DFT results

- Cu3 Ga3 In2 P2 S6 (I-42m): HSE06, with r2SCAN's spin-orbit correction theoretical band-gap energy (E_g) in the PV cell 1.75 eV